Simulation summary

According to PET-MAD-S 1.6 (machine-learned potential), In3PAsSb (Cm) has a minimum optical phonon frequency ω_min at the Γ point (imaginary modes negative) of 48.82 cm^-1.
At the LDA level, AlSiGeTaO8 (I-4m2) shows a V/N of 9.9 Å3/atom.
At the SCC-DFTB (tight binding) level, the (001) surface of fcc silver (slab thickness = 8.1 Å) shows a surface energy per unit area of 1.20 J m-2. As measured, Ag (Fm-3m) has a mean surface energy of 1.14 J/m² (crystal-vapour).
According to LDA, the (100) surface of In3Al2As2Sb3 (Imm2) (slab thickness = 8.9 Å) (remark: doubtful: it includes the strain energy of another functional's geometry) has a surface energy per unit area of 0.61 J m-2.
At the PBEsol level, the (11-20) surface of hafnium nitride (P6_3mc) (slab thickness = 8.6 Å) shows a surface energy per unit area of 1.35 J m-2.
At the WC level, LiMnAsO4 (Pnma) (remark: not the ground state) shows a maximum site-projected spin moment of 4.391 Bohr magnetons.
According to LDA, a Mo dopant on a Nb site (site 1 of 2) in TaNb2BiO10 (Amm2) (substituted fraction x = 1/4) has a net spin magnetisation per cell of 0.992 Bohr magnetons and a maximum site-projected spin moment of 0.153 Bohr magnetons.
According to HSE06@PBE, a neutral Ge antisite on the Sn site (site 1 of 2) in SnGeSiN4 (Pm) (28 atoms/cell) has a computed largest eigenvalue gap in the neighborhood of the Fermi level of 3.103 eV and a computed energy separation between the highest filled and lowest empty states of 3.103 eV.